Computed values

[r²SCAN] Hf3SnO8 (P-4m2): calculated smallest valence-to-conduction band gap at the same k-point = 3.009 eV
[PBEsol0] InTaO4 (Cmmm): calculated smallest valence-to-conduction band gap at the same k-point = 4.824 eV
[r²SCAN] C5Si (P3m1), +0.75% biaxial strain in the (0001) plane: calculated smallest valence-to-conduction band gap at the same k-point = 3.694 eV
[WC] Cd3 S5 Se1 Zn3 (P3m1): calculated smallest valence-to-conduction band gap at the same k-point = 1.108 eV
[RPBE] ordered Cd0.25Mg0.75S0.5Se0.5 (Cmm2): calculated smallest valence-to-conduction band gap at the same k-point = 2.184 eV
[HSEsol] C3 Ge1 O8 (C2), +3% [100] uniaxial strain, lateral dimensions fixed: calculated smallest valence-to-conduction band gap at the same k-point = 6.373 eV
[DFT-LDA] Bi2 Se2 Te1, 2D sheet: calculated smallest valence-to-conduction band gap at the same k-point = 1.126 eV
[GGA-PBEsol] Mo1 O2, 2D sheet: calculated smallest valence-to-conduction band gap at the same k-point = 1.818 eV